| formula | space group | functional | largest lasting moment of a d shell in the paramagnet [μB] | largest instantaneous moment of a d shell [μB] |
|---|---|---|---|---|
| triclinic MnNbVO6 | P1 | PBEsol+DMFT | 4.741 | 4.769 |